Calculated properties

Q: What does PBEsol give for NaNdTa$_{2}$O$_{6}$ (Fm$\bar{3}$m, cubic)?
A: The formation energy is -2.85 eV per atom.

Q: What does r2SCAN give for PtGeTe (Pca2$_{1}$, orthorhombic)?
A: The Voigt–Reuss–Hill shear modulus is 71.93 GPa, the VRH Young's modulus is 179.7 GPa, the Poisson's ratio from the Hill-averaged bulk and shear moduli is 0.249, the longitudinal acoustic velocity (polycrystalline average) is 4.530 km/s and the transverse wave speed c$_{T}$ in a polycrystalline solid is 2.619 km/s.